Q: What does r2SCAN give for intermetallic La2ZnAl7 in P4mm (remark: metallic, and in good metals electrons carry most of the heat)?
A: The bulk over shear modulus is 1.94, the longitudinal sound speed is 5.44 km/s, the transverse sound speed is 3.01 km/s, the mean sound speed is 3.35 km/s, the Debye temperature is 363 K and the minimum lattice thermal conductivity is 0.84 W/(m K).

Task: estimate the r2SCAN result for intermetallic Ta2MnFe3 in R-3m (remark: metallic, and in good metals electrons carry most of the heat).
Answer: bulk over shear modulus 1.64, longitudinal sound speed 5.35 km/s, transverse sound speed 3.11 km/s, mean sound speed 3.45 km/s, Debye temperature 432 K and minimum lattice thermal conductivity 1.1 W/(m K)

Q: What does r2SCAN+rVV10 give for Bi3Se2S2 in C2/m (remark: metallic, and in good metals electrons carry most of the heat)?
A: The bulk over shear modulus is 4.86, the longitudinal sound speed is 2.66 km/s, the transverse sound speed is 1.07 km/s, the mean sound speed is 1.21 km/s, the Debye temperature is 117 K and the minimum lattice thermal conductivity is 0.28 W/(m K).

Q: What does r2SCAN give for PbFCl-type neodymium oxychloride?
A: The bulk over shear modulus is 2.10, the longitudinal sound speed is 4.85 km/s, the transverse sound speed is 2.62 km/s, the mean sound speed is 2.92 km/s, the Debye temperature is 328 K and the minimum lattice thermal conductivity is 0.80 W/(m K).

Task: estimate the r2SCAN result for intermetallic YVPt6 in P4/mmm (remark: metallic, and in good metals electrons carry most of the heat).
Answer: bulk over shear modulus 2.40, longitudinal sound speed 4.43 km/s, transverse sound speed 2.29 km/s, mean sound speed 2.57 km/s, Debye temperature 303 K and minimum lattice thermal conductivity 0.79 W/(m K)

Q: What does r2SCAN give for intermetallic Ti5MnCo4 in P4/mmm (remark: metallic, and in good metals electrons carry most of the heat)?
A: The bulk over shear modulus is 1.85, the longitudinal sound speed is 6.56 km/s, the transverse sound speed is 3.67 km/s, the mean sound speed is 4.09 km/s, the Debye temperature is 515 K and the minimum lattice thermal conductivity is 1.4 W/(m K).

Task: estimate the r2SCAN result for the silver cobalt sulfide AgCo5S8 in F-43m (remark: metallic, and in good metals electrons carry most of the heat).
Answer: bulk over shear modulus 2.52, longitudinal sound speed 5.82 km/s, transverse sound speed 2.97 km/s, mean sound speed 3.32 km/s, Debye temperature 395 K and minimum lattice thermal conductivity 1.0 W/(m K)

Task: estimate the r2SCAN result for KNb3O8 in Cmcm.
Answer: bulk over shear modulus 2.63, longitudinal sound speed 5.00 km/s, transverse sound speed 2.51 km/s, mean sound speed 2.82 km/s, Debye temperature 339 K and minimum lattice thermal conductivity 0.91 W/(m K)

Q: What does r2SCAN give for AgCrHfS4 in P2/m?
A: The bulk over shear modulus is 2.73, the longitudinal sound speed is 4.04 km/s, the transverse sound speed is 2.00 km/s, the mean sound speed is 2.25 km/s, the Debye temperature is 245 K and the minimum lattice thermal conductivity is 0.60 W/(m K).

Q: What does r2SCAN give for Ca6MgZn5 in Cmmm (remark: metallic, and in good metals electrons carry most of the heat)?
A: The bulk over shear modulus is 1.54, the longitudinal sound speed is 4.45 km/s, the transverse sound speed is 2.62 km/s, the mean sound speed is 2.91 km/s, the Debye temperature is 294 K and the minimum lattice thermal conductivity is 0.62 W/(m K).

Q: What does r2SCAN+U give for BaFe2Nb2(PO4)6 in R3?
A: The bulk over shear modulus is 1.18, the longitudinal sound speed is 6.01 km/s, the transverse sound speed is 3.79 km/s, the mean sound speed is 4.17 km/s, the Debye temperature is 520 K and the minimum lattice thermal conductivity is 1.3 W/(m K).

Q: What does r2SCAN give for LaAu3Zn2 in Cmcm (remark: metallic, and in good metals electrons carry most of the heat)?
A: The bulk over shear modulus is 5.54, the longitudinal sound speed is 3.00 km/s, the transverse sound speed is 1.14 km/s, the mean sound speed is 1.30 km/s, the Debye temperature is 142 K and the minimum lattice thermal conductivity is 0.40 W/(m K).